First-principles data

Formula, Functional, Remark, "Relative energy of substitutional N, referenced to the most stable N state there [eV]", ΔE(N_i) relative to the most stable N state there [eV]
N diffusion in bulk fcc Rh, PBEsol, the same calculation in r2SCAN missed its lab check, 1.64, 0.00
N diffusion in bulk hcp Ru, r²SCAN, this method missed its lab check, 1.59, 0.00